## cubic carbon (space group Fd-3m), hydrogen-magnesium pair (H<sub>i</sub>–Mg<sub>C</sub>), charge +1, spin 1, about C3v symmetry, nucleus: C with 4 C at 1.52 to 1.55 Å, 2.28 Å from the atom with the most spin, mean of 6 alike
DD-PBE0 on HSE06 geometries results
isotropic HFCC for ¹³C: 12.9 MHz
dipolar ¹³C hyperfine coupling constant T (A∥ = a<sub>iso</sub> + 2T): 2.76 MHz
Voronoi spin population of the atom: 0.039 electrons

## gas-phase electron-impact dissociative ionization e + LaCl<sub>3</sub>(CO) → LaCl<sub>2</sub>(CO)⁺ + Cl + 2e
PBE0-D3(BJ)//ωB97X-D3(BJ) results
remark: not checked against measurements
E<sub>th</sub> (thermochemical, 0 K): 11.11 eV

## ZB gallium monoarsenide, interstitial cobalt atom, charge +1, 2 unpaired electrons, no free-carrier scattering, 1e20 defects/cm³, 300 K, relaxation-time approximation
HSE06 (partly with r2SCAN force constants) + T-matrix and Boltzmann transport results
remark: the same calculation in r2SCAN missed its lab check on dopants that give free carriers; the defect's scattering is probably a little low; leaves out scattering by the defect's spin or reorientation
frequency at which the cumulative κ<sub>L</sub> reaches 50% of its total: 1.6 THz
phonon mean free path (MFP) at which cumulative κ reaches 50% of the total: 220 nm

## single Zn atom adsorbed on Rh(111)
transition-state theory on r2SCAN+rVV10 with PBEsol's prefactor results
remark: this method missed its lab check on barriers; the slab's magnetism may be an artefact; only a scale, as the barrier is under 3 kT
k<sub>hop</sub> per path along the easiest direction (T = 250 °C): 1.8e+11 s⁻¹
k<sub>hop</sub> per path along the easiest direction (T = 400 °C): 3e+11 s⁻¹

## B1 magnesium monoxide, vacancy-lithium pair (V<sub>O</sub>–Li<sub>Mg</sub>), charge -1, atom: O with 5 Mg at 2.04 to 2.08 Å and 1 Li at 2.17 Å, 2.2 Å from the defect
HSE06 ΔSCF on r2SCAN geometries results
remark: such values missed their lab check
O 1s binding energy shift with respect to the pristine bulk: -0.83 eV

## substitutional Y on the Ni site in amorphous Ni<sub>50</sub>Zr<sub>50</sub>, mean over sites
r2SCAN meta-GGA results
remark: this method missed its lab check; a learned potential made the glass; only 1 site gave a value; sites were chosen for an easy hop of the host's atom
Q − Q<sub>self</sub> for the vacancy hop, with Ni as the self-diffusing atom (barrier difference less binding): -0.63 eV

## bixbyite In2O3 (space group Ia-3), Ti on In's site next to a vacancy of In, on the In site with 6 O neighbours at a mean 2.18 Å and the In site with 6 O neighbours at a mean 2.19 Å, net spin 2 μB at charge +2 and 1 μB at charge +1
r2SCAN meta-GGA results
remark: the same atoms are lower as another defect; one charge would lose its carrier to a band; from an extrapolated curve; such values missed their lab check
energy released on relaxing charge state +2 from the equilibrium geometry of charge state +1 to its own: 0.47 eV
electron–phonon coupling strength (Huang–Rhys factor) in charge state +2, from the geometry of charge state +1: 14

## added Ni atom in a-SiOCN (11% H), charge +1, Fermi level at mid-gap, mean over cells' lowest sites
HSE06 on r2SCAN geometries results
remark: not checked against measurements; the glass is a bond-switching model
E<sub>sol</sub> vs. isolated Ni atom: -1.92 eV

## cubic BN (F-43m) with Mg/(Mg+B) = 3.12% (2.7×10²¹ cm⁻³), periodic array of neutral dopants, at the undoped r2SCAN lattice, no spin-orbit coupling
LAK on r2SCAN geometries results
remark: not checked against measurements; its carriers are neither clearly free nor bound
mag. moment/dopant: 0.94 μ_B
local magnetic moment of Mg: 0.03 μ_B
magnetic moment μ<sub>NN</sub> on the neighbors of Mg: 0.36 μ_B

## substrate-free HfO<sub>2</sub> film with a thickness of 8 cation layers, cut parallel to the (011) plane of the polar Pca21 crystal, polar axis c, with 1 × (Cl⁻ added on the positive face and H⁺ added on the negative face) per 37 Å² cell
one-shot HSE06 on r2SCAN+rVV10 orbitals and geometries results
remark: not checked against measurements; the bare film is only metastable; sensitive to the arrangement of H
ΔIP vs. bare film (bulk VBM reference, mean of both surfaces): 1.18 eV

## a-Ga-Zn-O (cation ratio Ga:Zn = 1:1), Zn atom (bonded to 4 O; 3.61 Å from the defect) at an O vacancy (charge 0; the missing O was bonded to 1 Ga and 2 Zn; nearest metals Ga at 1.5 Å, Zn at 1.6 Å, Zn at 1.7 Å, Zn at 3.5 Å and Zn at 3.6 Å)
HSE06 on r2SCAN geometries results
remark: such values missed their lab check; a learned potential made the glass
nuclear quadrupole coupling constant C_Q of ⁶⁷Zn: 24.1 MHz

## α-Al<sub>2</sub>O<sub>3</sub>(1-102) hydroxylated to 4.1 terminal OH and 4.1 bridging OH per nm², etch step *Al + *OH + HF(g) + NH3(g) → *Al-F + H2O(g) + NH3(g) (HF turning OH into H2O, with NH3 as the proton's relay), 1.22 nm² cell
r2SCAN+rVV10 results
remark: the saddle covers only a later part of the step
lower bound on the magnitude of the TS imaginary frequency: 361 cm-1

## Mg at the Al Σ11 (332) symmetric tilt GB with [1-10] tilt axis (fcc), most stable site, one solute atom per 1.12 nm²
r2SCAN meta-GGA results
smallest Mg-Al spacing around the Mg solute: 2.85 Å
atoms-in-molecules (AIM) charge of the Mg solute atom: 1.53 e
volume of the Voronoi polyhedron around the Mg solute: 19.1 Å3

## cerium-doped Hf<sub>0.5</sub>Zr<sub>0.5</sub>O<sub>2</sub> in the polar Pca2_1 phase, Ce on 12.5% of cation sites, (001) film at +2% biaxial strain, one quasi-random Hf14Zr14Ce4O64 cell, uniform polarization reversal with oxygen crossing the cation planes, through Pbcm
DFT-LDA results
remark: the same calculation in r2SCAN+rVV10 missed its lab check; real films switch at far lower fields
E<sub>c</sub>,int from the path's maximum slope, forward direction: 14.1 MV/cm
intrinsic coercive field from the maximum slope of the switching path, backward: 14.1 MV/cm

## β-gallium sesquioxide, vacancy-indium pair (V<sub>Ga</sub>–In<sub>Ga</sub>), charge -1, spin 1, on the Ga site with 4 O at a mean 1.84 Å and the Ga site with 6 O at a mean 2.00 Å, about Cs symmetry, nucleus: O with 4 Ga at 1.87 to 2.09 Å, 2.74 Å from the atom with the most spin, mean of 2 alike
HSE06 hybrid DFT results
¹⁷O isotropic hyperfine coupling constant: -2.25 MHz
anisotropic part b of the ¹⁷O hyperfine interaction (A∥ = a<sub>iso</sub> + 2b): -2.35 MHz
e²qQ/h for ¹⁷O: -2.16 MHz
quadrupolar asymmetry parameter η<sub>Q</sub>: 0.44
Voronoi spin population of the atom: 0.024 electrons
local s-channel spin population (PAW-sphere projection): 0.001 electrons

## rhombohedral germanium(II) telluride, tungsten substituting for germanium
HSE06 hybrid DFT results
remark: a further charge may be stable; this method missed its lab check
upper limit of the stable charge-state range: 1 e
lowest stable charge state: 0.00 e